Calculated properties

Q: What does DFT (PBEsol) give for Ga7N5P2 [I-4m2]?
A: The enthalpy of formation is -0.38 eV atom⁻¹.

Q: What does AM05 give for AuBiTe [C2/c] (remark: doubtful: it includes the strain energy of another functional's geometry)?
A: The enthalpy of formation is -0.11 eV atom⁻¹.

Q: What does MACE-MPA-0 (machine-learned potential) give for indium bismuthide [P-6m2]?
A: The enthalpy of formation is 0.05 eV atom⁻¹.

Task: estimate the DFT-LDA result for PbZn5Se4Te2 [P3m1] (remark: doubtful: it includes the strain energy of another functional's geometry).
Answer: enthalpy of formation -0.37 eV atom⁻¹

Task: estimate the HSE06 hybrid DFT result for FeCo3Ni [Pmm2] (remark: not the ground state; doubtful: it includes the strain energy of another functional's geometry).
Answer: enthalpy of formation 0.11 eV atom⁻¹

Q: What does r2SCAN meta-GGA give for YNi [P6_3/mmc]?
A: The enthalpy of formation is -0.31 eV atom⁻¹.

Task: estimate the OFR2 result for InBAsSb [P4/mmm].
Answer: enthalpy of formation 0.68 eV atom⁻¹

Q: What does LAK give for ordered PbSe0.5Te0.5 [Cm] (remark: doubtful: it includes the strain energy of another functional's geometry)?
A: The enthalpy of formation is -0.52 eV atom⁻¹.

Q: What does DFT (PBEsol) give for Na2PbSiSe4 [I-42m]?
A: The enthalpy of formation is -0.64 eV atom⁻¹.

Task: estimate the SevenNet-0 (machine-learned potential) result for InAl4N2P3 [R3m].
Answer: enthalpy of formation -0.51 eV atom⁻¹

Task: estimate the HSE06 hybrid DFT result for Eu2PtCuAl4 [Amm2].
Answer: enthalpy of formation -0.63 eV atom⁻¹

Task: estimate the r2SCAN meta-GGA result for DyAgCu3Au [R3m] (remark: doubtful: it includes the strain energy of another functional's geometry).
Answer: enthalpy of formation -0.30 eV atom⁻¹

Task: estimate the r2SCAN meta-GGA result for OsAsP [P2/m].
Answer: enthalpy of formation -0.41 eV atom⁻¹

Task: estimate the vdW-DF3-opt2 result for Ti5NbIr6 [Immm] (remark: doubtful: it includes the strain energy of another functional's geometry).
Answer: enthalpy of formation -0.86 eV atom⁻¹

Q: What does r2SCAN meta-GGA give for NaK3ZrSe2S2 [Cmm2]?
A: The enthalpy of formation is -1.40 eV atom⁻¹.

Q: What does MACE-MPA-0 (machine-learned potential) give for HfPdAgAl [F-43m]?
A: The enthalpy of formation is -0.48 eV atom⁻¹.

Q: What does r2SCAN+rVV10 give for FePTe4 [C2/m]?
A: The enthalpy of formation is 0.09 eV atom⁻¹.

Task: estimate the DFT (PBEsol) result for Hf2VC2N [Imm2].
Answer: enthalpy of formation -1.05 eV atom⁻¹

Q: What does DFT (PBEsol) give for ScAgTe2 [P3m1]?
A: The enthalpy of formation is -0.73 eV atom⁻¹.

Q: What does HSE06 hybrid DFT give for InAl2As3 [Cm] (Cm order)?
A: The enthalpy of formation is -0.54 eV atom⁻¹.

Task: estimate the PET-OMat-S (machine-learned potential) result for UIrGe2 [Immm].
Answer: enthalpy of formation -0.45 eV atom⁻¹

Q: What does SCAN give for ordered Cd0.5Mg0.5S [I-42d] (remark: doubtful: it includes the strain energy of another functional's geometry)?
A: The enthalpy of formation is -1.25 eV atom⁻¹.

Q: What does DFT-LDA give for Sc3InAl2N6 [Amm2] (remark: doubtful: it includes the strain energy of another functional's geometry)?
A: The enthalpy of formation is -1.54 eV atom⁻¹.

Task: estimate the r2SCAN meta-GGA result for Al3BAs3Sb [Amm2].
Answer: enthalpy of formation -0.29 eV atom⁻¹